DFT results

r2SCAN+rVV10 on rev-vdW-DF2 geometries gives an ordered monolayer of the thiol C12H10S (R-SH → RS* + ½ H2, R = biphenyl-4-yl) on clean Ru(0001) (remark: this kind of calculation missed its lab check) a packing density with the lowest energy per molecule among 3.17, 3.97 and 4.54 of 3.97 molecules/nm².
optB88-vdW on rev-vdW-DF2 geometries gives an ordered monolayer of the thiol C6H6S (R-SH → RS* + H*, R = phenyl, H* on a surface anion) on unmodified HfO2(-111) in the monoclinic phase (remark: this kind of calculation missed its lab check; at one density or more, protons moved, so the layer isn't quite the equation's product) a grafting density that minimizes the energy per molecule (candidates 2.29 and 4.58) of 2.29 molecules/nm².